{"formula": "rhombohedral ordered ZnS0.8Se0.2", "sg": "R3m, No. 160", "xc": "PBEsol0", "calculated largest energy gap near the Fermi level [eV]": 3.397, "calculated energy gap between occupied and unoccupied states [eV]": 3.397}